DFT results

Q: What does optB88-vdW//rev-vdW-DF2 give for Al(CH3)2Cl on Al/Sc-terminated Al3Sc(111) (remark: the same calculation in rev-vdW-DF2 missed its lab check; some starts fell apart, so it may be short-lived)?
A: The adsorption energy (negative if bound) is -1.48 eV and the formation energy (against Al(s), CH4(g), HCl(g) and H2(g)) is -1.55 eV.

Task: estimate the ωB97M-V//r²SCAN+rVV10 result for Al(NMe2)3 adsorbed on bare monoclinic HfO2(-111) (coverage 0.76 per nm², intact) (remark: not checked against measurements; counts from the monomer, though the vapour can be largely dimers).
Answer: adsorption energy (negative if bound) -4.43 eV

Q: What does ωB97M-V//r²SCAN+rVV10 give for SiH3(NiPr2)/α-quartz SiO2(0001) (bare, Si–O–Si-terminated) (molecularly adsorbed at 0.70 per nm²) (remark: not checked against measurements)?
A: The adsorption energy (negative if bound) is -0.51 eV.

Q: What does RPBE-D3//r²SCAN+rVV10 give for Si(nPr)(OMe)3 adsorbed on Si(100)-(2×1), with one Cl on each dimer atom (molecularly adsorbed at 0.42 per nm²) (remark: not checked against measurements)?
A: The adsorption energy (negative if bound) is -0.45 eV.